Relaxed structures from a DFT study of the gas-phase ligand exchange AlH(CH3)Cl + AlH3 → AlH2Cl + AlH2(CH3)

They can include metastable forms and fragments. Learned potentials proposed many of the starting structures.

The reactants' complex (2 Al, 1 C, 1 Cl and 7 H atoms, singlet), relaxed in ωB97X-D3(BJ):
11
pbc="F F F"
Al 0.054 0.164 0.746
C -0.919 -1.503 0.78
H -1.902 -1.378 1.264
H -0.369 -2.271 1.348
H -1.089 -1.891 -0.237
Cl 0.597 1.258 2.454
H 1.433 0.122 -0.306
Al 0.798 1.23 -1.478
H 1.587 2.589 -1.409
H -0.571 1.289 -0.417
H 0.381 0.392 -2.747
